First-principles data

When VNbC (R3m, rhombohedral) is calculated with GGA-PBEsol, the N(E) within ~0.2 eV of EF is 0.843 states/eV per atom, the Fermi-surface average of vF is 2.743 10⁵ m/s, the direction-averaged Drude plasma frequency is 3.864 eV, the ωp (basal plane) is 3.748 eV, the c-axis Drude plasma frequency is 4.086 eV and the directionally averaged resistivity–mean free path product is 9.980 10⁻¹⁶ Ω m².